DFT results

TaMoN (P4/nmm, no. 129) by HSE06 => near-Fermi-level density of states (DOS, window half-width ≈ 0.4 eV) 0.225 states/eV per atom
Ti2AlN (P6_3/mmc, no. 194), Pt_Al center, 5.56% Pt-doped by r2SCAN => near-Fermi-level density of states (DOS, window half-width ≈ 0.4 eV) 0.436 states/eV per atom
MnFe6Co (I4/mmm), Zn substituting for Fe (next to 8 Fe), 1 in 24 by GAM => near-Fermi-level density of states (DOS, window half-width ≈ 0.4 eV) 0.837 states/eV per atom, spin polarisation near the Fermi level -43.67 %, total spin moment per cell 78.91 Bohr magnetons, largest local magnetic moment (spin contribution) 2.879 Bohr magnetons
Hf3TiSe6Te2 (P2/m, no. 10), I_Se center (next to 3 Hf), on 1 of 24 sublattice sites by rVV10 => near-Fermi-level density of states (DOS, window half-width ≈ 0.4 eV) 0.380 states/eV per atom
Hf3Ti5Ru2 (P1, no. 1) by r2SCAN => near-Fermi-level density of states (DOS, window half-width ≈ 0.4 eV) 1.038 states/eV per atom, E_mix (ref. Ti4Ru and Hf4Ru, both I4/m) 24.40 meV atom⁻¹
LiIrBi2O6 (R3), neutral O vacancy (next to 1 Ir), 30-atom cell by r2SCAN+D3(BJ) => near-Fermi-level density of states (DOS, window half-width ≈ 0.4 eV) 0.420 states/eV per atom
D022 VAl3 (I4/mmm), Pd substituting for Al (site 1 of 2), 1 in 27 by vdW-DF3-opt2 => near-Fermi-level density of states (DOS, window half-width ≈ 0.4 eV) 0.462 states/eV per atom
SnPt3Se8 (P-3m1, no. 164) by r2SCAN (remark: doubtful: the average over energy may be far from the value at the Fermi level itself, and can even change the other way) => near-Fermi-level density of states (DOS, window half-width ≈ 0.4 eV) 0.136 states/eV per atom
SrIrSi (P2_13, no. 198), Ge_Si center, on 1 of 8 sublattice sites by optPBE-vdW => near-Fermi-level density of states (DOS, window half-width ≈ 0.4 eV) 0.589 states/eV per atom
Pt2Si (P-62m), Ni substituting for Pt (11-fold site), 8.33% Ni by r2SCAN => near-Fermi-level density of states (DOS, window half-width ≈ 0.4 eV) 0.201 states/eV per atom
RhPt5In2 (Pbam), Co substituting for Rh, 1 in 4 by r2SCAN => near-Fermi-level density of states (DOS, window half-width ≈ 0.4 eV) 0.675 states/eV per atom, spin polarisation near the Fermi level 0.60 %, total spin moment per cell 2.398 Bohr magnetons, largest local magnetic moment (spin contribution) 2.177 Bohr magnetons
VIrRhCo (P2/m, no. 10) by BLYP => near-Fermi-level density of states (DOS, window half-width ≈ 0.4 eV) 0.945 states/eV per atom
α-Ta2C by mBEEF => near-Fermi-level density of states (DOS, window half-width ≈ 0.4 eV) 0.257 states/eV per atom
Rb2TcCl6 (Fm-3m), Br substituting for Cl, 1 in 24 by r2SCAN+SOC => near-Fermi-level density of states (DOS, window half-width ≈ 0.4 eV) 0.842 states/eV per atom
Fe6GaGe (P4/mmm, no. 123), Si_Ge center, on 1 of 4 sublattice sites by r2SCAN => near-Fermi-level density of states (DOS, window half-width ≈ 0.4 eV) 0.456 states/eV per atom, spin polarisation near the Fermi level -11.15 %, total spin moment per cell 59.14 Bohr magnetons, largest local magnetic moment (spin contribution) 2.616 Bohr magnetons
Sc3InO2 (Pmmn), Cd substituting for In, 1 in 4 by PBEsol => near-Fermi-level density of states (DOS, window half-width ≈ 0.4 eV) 0.347 states/eV per atom